DFT results

4H-SiC in No. 186, Si–vacancy complex (Si(C)–V(C)), 4H, q = +1, S = 1/2, C(k)–C(k) sites, approx. C1 symmetry
functional: DD-PBE0 on HSE06 geometries
net spin on all the C atoms: 0.35 electrons
net spin on all the Si atoms: 0.65 electrons